DFT results

According to PBEsol, Ru(0001) with Si in a quarter of its top layer (remark: the added element's arrangement is assumed) has an E_vac − EF of 4.9 eV.
At the LDA on rescaled PBEsol geometries level, the (7 7 1̄) free surface of Cu (copper) (space group Fm3̄m, No. 225) (miscut from (110), without reconstruction) (remark: not checked against measurements) shows an E_vac − EF of 4.8 eV.